PET-OMat-S (machine-learned potential) gives U2NiHgSn2 (space group P-6m2) a bulk modulus of 80 GPa.

GW (G0W0@r2SCAN) gives ordered NaSbSe₀.₅S₁.₅ (space group No. 6) a computed band gap of 1.7 eV.